Calculated properties

When Mg2InAlO5 (space group Cmcm) is calculated with r2SCAN, the density is 5.11 g/cm³ and the cohesive energy is 5.33 eV/atom. When FeSi16C15 (space group P3m1) is calculated with r2SCAN, the density is 3.32 g/cm³ and the cohesive energy is 6.15 eV/atom. When Au2Ge5 (space group Pmma) is calculated with r2SCAN, the density is 8.34 g/cm³, the energy above competing phases is 70 meV/atom, the cohesive energy is 3.68 eV/atom and the states at Fermi level is 0.23 per eV per atom. When CaWO4 (space group P2/c) is calculated with r2SCAN, the density is 6.25 g/cm³, the energy above competing phases is 29 meV/atom and the cohesive energy is 6.40 eV/atom. In experiments on CaWO4 (I41/a), the density is 6.12 g/cm³ (293 K). When CoAlB (space group Cmcm) is calculated with r2SCAN, the density is 5.33 g/cm³, the energy above competing phases is 188 meV/atom, the cohesive energy is 4.99 eV/atom and the states at Fermi level is 0.35 per eV per atom. We ran r2SCAN on Y4ON3 (space group P4/mmm) and found that its density is 5.96 g/cm³, its energy above competing phases is 21 meV/atom, its cohesive energy is 6.50 eV/atom and its states at Fermi level is 0.15 per eV per atom. We ran r2SCAN on La5Mg (space group P4/mmm) and found that its density is 5.47 g/cm³, its energy above competing phases is 0 meV/atom, its cohesive energy is 3.62 eV/atom and its states at Fermi level is 1.18 per eV per atom. We ran r2SCAN+U on Ni5O2(OH)4F2 (space group P2/m) and found that its density is 4.90 g/cm³ and its energy above competing phases is 17 meV/atom. When Ta3C2N (space group P63/mmc) is calculated with r2SCAN, the density is 14.62 g/cm³, the energy above competing phases is 19 meV/atom, the cohesive energy is 8.21 eV/atom and the states at Fermi level is 0.14 per eV per atom. When TaOsB (space group Pnma) is calculated with r2SCAN, the density is 16.84 g/cm³, the energy above competing phases is 163 meV/atom, the cohesive energy is 7.87 eV/atom and the states at Fermi level is 0.49 per eV per atom. When Hf2O3Te (space group Pca21) is calculated with r2SCAN+rVV10, the density is 9.60 g/cm³, the energy above competing phases is 54 meV/atom and the cohesive energy is 7.16 eV/atom. We ran r2SCAN on CaPt5 (space group P6/mmm) and found that its density is 15.50 g/cm³, its energy above competing phases is -27 meV/atom, its cohesive energy is 5.67 eV/atom and its states at Fermi level is 0.52 per eV per atom. When AlTiTe3Cl (space group P-3m1) is calculated with r2SCAN+D4, the density is 4.57 g/cm³, the energy above competing phases is 38 meV/atom and the states at Fermi level is 0.15 per eV per atom. We ran r2SCAN+U+rVV10 on LiCrF6 (space group P-1) and found that its density is 2.76 g/cm³ and its energy above competing phases is 28 meV/atom. We ran r2SCAN on Th7Co4Ge2Si7 (space group Cmmm) and found that its density is 8.51 g/cm³, its energy above competing phases is 54 meV/atom, its cohesive energy is 5.77 eV/atom and its states at Fermi level is 0.35 per eV per atom. We ran r2SCAN on HfTi4N (space group C2/c) and found that its density is 6.72 g/cm³, its energy above competing phases is 50 meV/atom, its cohesive energy is 5.68 eV/atom and its states at Fermi level is 0.60 per eV per atom. When RbGdSi(CN2)4 (space group I-4) is calculated with r2SCAN+rVV10, the density is 3.16 g/cm³, the energy above competing phases is 32 meV/atom and the cohesive energy is 5.91 eV/atom. We ran PBEsol on KTlLa4O4Te3 (space group Cmmm) and found that its density is 6.58 g/cm³ and its energy above competing phases is 28 meV/atom. We ran r2SCAN on Ta5N6 (space group C2/m) and found that its density is 13.47 g/cm³, its energy above competing phases is 107 meV/atom, its cohesive energy is 7.45 eV/atom and its states at Fermi level is 0.36 per eV per atom. We ran r2SCAN+rVV10 on Nb7S12F (space group R3) and found that its density is 4.69 g/cm³, its energy above competing phases is 30 meV/atom, its cohesive energy is 5.65 eV/atom and its states at Fermi level is 0.42 per eV per atom. When Na3FeCrV3O12 (space group Ia-3) is calculated with r2SCAN, the density is 3.73 g/cm³, the energy above competing phases is 1 meV/atom and the cohesive energy is 5.39 eV/atom. When Tl2YSb4O12Cl (space group R-3) is calculated with r2SCAN+rVV10, the density is 6.34 g/cm³, the energy above competing phases is 8 meV/atom and the cohesive energy is 4.60 eV/atom. We ran optB86b-vdW on RbAl2SbTe2 (space group P-4m2) and found that its density is 4.35 g/cm³ and its energy above competing phases is 36 meV/atom. When Mg2Fe3Ni9P7 (space group P21/m) is calculated with r2SCAN, the density is 6.40 g/cm³, the energy above competing phases is -34 meV/atom, the cohesive energy is 4.52 eV/atom and the states at Fermi level is 0.46 per eV per atom.